Calculated properties

compound  theory  remark  static dielectric constant ε0
glassy 43.9Al₂O₃-43.2ZrO₂-12.9SiO₂ (mol%)  r2SCAN  a learned potential made the glass  11.732